DFT results

Task: estimate the r2SCAN+rVV10 with HSE06 band edges result for a F-43m titanium cobalt antimonide (110)/Fd-3m germanium(100) heterostructure, lattice match 2.
Answer: valence offset (film less substrate) -0.839 eV and conduction offset (film less substrate) -0.110 eV

Q: What does r2SCAN+rVV10 give for the Pnma magnesium orthosilicate (100)/P42/mnm titanium dioxide (100) interface?
A: The work of separation is 1.73 J/m², the shortest distance across is 1.91 Å and the interface dipole is -2.69 eV.

Task: estimate the r2SCAN+rVV10 result for the Pmmn TaNi3(010)/I-4m2 KGa3(112) interface.
Answer: shortest distance across 2.30 Å and interface dipole 1.14 eV

Q: What does r2SCAN+rVV10 with HSE06 band edges give for a Mo0.5W0.5Te2/hafnium nitride bromide heterobilayer?
A: The electron barrier from the lower sheet into the upper is 0.454 eV.

Q: What does r2SCAN+rVV10 with HSE06 band edges give for F-43m ScNiBi(110) contacted by Fm-3m copper(110) (remark: this method failed a lab check: a barrier's change between two metals on one substrate)?
A: The electron barrier is 0.315 eV and the hole barrier is -0.111 eV.

Q: What does r2SCAN+rVV10 give for α-CsSO2F [Pnma]?
A: The shear modulus is 5 GPa and the Young's modulus is 14 GPa.

Task: estimate the r2SCAN+rVV10 result for Cu(111) on MgF2(110) (rutile structure).
Answer: spacing 2.14 Å

Task: estimate the r2SCAN+rVV10 result for Pm-3m KMgF3(110) on Pm-3m BaSnO3(110), fit 3.
Answer: work of separation 2.26 J/m², shortest distance across 1.99 Å and interface dipole -0.0178 eV

Q: What does a dielectric-dependent hybrid with spin–orbit coupling give for β-Al0.25In0.25Ga1.5O3/β-Al0.75In0.5Ga0.75O3 (substrate: β-Al0.25In0.25Ga1.5O3(010)) (remark: this method failed a lab check: barrier for holes)?
A: The hole barrier from the first layer into the second is 0.000103 eV.

Task: estimate the r2SCAN+rVV10 result for the Fm-3m aluminum(111)/R-3 In6WO12(0001) interface (remark: this method failed a lab check: work of separation).
Answer: work of separation 1.42 J/m²

Task: estimate the r2SCAN+rVV10 result for the C2/m Ni3Sn4(100)/I4/mmm strontium peroxide (001) interface.
Answer: shortest distance across 1.80 Å and interface dipole 0.686 eV

Q: What does r2SCAN+rVV10 give for the Fd-3m LiGa(110)/P21/c strontium pyroborate (001) interface?
A: The shortest distance across is 1.83 Å and the interface dipole is 1.15 eV.

Task: estimate the r2SCAN+rVV10 with HSE06 band edges result for molybdenum(110) on magnesium titanate (10−14).
Answer: electron barrier 0.903 eV

Q: What does r2SCAN+rVV10 give for the P-3m1 Sb2Te(0001)/P63/mmc osmium(0001) interface?
A: The work of separation is 2.03 J/m², the shortest distance across is 2.62 Å and the contact potential is -1.46 eV.

Task: estimate the r2SCAN+rVV10 result for the P63/mmc magnesium(0001)/Fd-3m YPt2(111) interface.
Answer: work of separation 3.04 J/m², shortest distance across 2.67 Å and contact potential -1.08 eV

Q: What does r2SCAN+rVV10 give for the P-3m1 Rb2PtC2(10-10)/P63mc zinc oxide (11-20) interface?
A: The work of separation is 0.707 J/m², the shortest distance across is 2.63 Å and the interface dipole is -2.90 eV.